{"compound": "Ga2BN2P", "space_group": "Imm2, No. 44", "system": "(100) surface plane, t_film = 8.0 Å", "method": "HSE06 hybrid DFT", "computed smallest direct gap [eV]": 2.515}